First-principles data

compound  functional  vibrational zero-point energy change accompanying adsorption [eV]  net charge of the adsorbed species by Bader analysis [e]  work function shift on adsorption at 1 adsorbate per 1.01 nm² [eV]  highest harmonic vibrational frequency of the adsorbate [cm^-1]
c-CH2CH2CH2CH2CHCH on RuAl(110) with mixed Al/Ru termination  rev-vdW-DF2  -0.03  -0.21  -0.74  3010